First-principles data

DD-PBE0 on HSE06 geometries run on monoclinic HfO2 [P21/c], Lu on Hf's site, charge 0, spin 1/2, about C1 symmetry, nucleus: Lu with 7 O at 2.14 to 2.33 Å, part of the defect, 2.25 Å from the atom with the most spin (remark: a lower, rearranged state exists; the isotropic part lacks core polarization) finished: ¹⁷⁵Lu isotropic hyperfine coupling constant A_iso = -32.2 MHz, anisotropic ¹⁷⁵Lu hyperfine constant b (A∥ = a + 2b) = -0.94 MHz